Computed values

| Crystal | Symmetry | Functional | Result |
|---|---|---|---|
| FrK2Hg3Sb2 | R-3m | PBEsol | D(E) averaged from about 0.2 eV below to about 0.2 eV above EF 0.864 states/eV per atom |
| PtSeTe | P3m1 | rev-vdW-DF2 | D(E) averaged from about 0.2 eV below to about 0.2 eV above EF 0.353 states/eV per atom; Fermi velocity averaged over the Fermi surface 5.269 10⁵ m/s |